First-principles data

compound	space group	case	theory	remark	isotropic hyperfine coupling constant a_iso for ¹¹⁵In [MHz]	¹¹⁵In anisotropic HF coupling A_aniso (A∥ = A_iso + 2A_aniso) [MHz]
bixbyite indium oxide	-	nitrogen substituting for oxygen paired with gallium substituting for indium, charge 0, spin 1/2, on the In site with 6 O at a mean 2.19 Å, about C1 symmetry, nucleus: In with 5 O at 2.10 to 2.22 Å and 1 N at 2.49 Å, 2.49 Å from the atom with the most spin	PBEsol on HSE06 geometries	the isotropic part lacks core polarization	-148	11.4
zinc blende indium phosphide	F-43m	silicon substituting for indium paired with oxygen substituting for phosphorus, charge +1, spin 1/2, about Cs symmetry, nucleus: In with 3 P at 2.54 to 2.56 Å, with the most spin, mean of 2 alike	r²SCAN on HSE06 geometries	this charge is never the stable one; the isotropic part lacks core polarization; in a test radical the isotropic part was over 25% off the all-electron value	943	68.9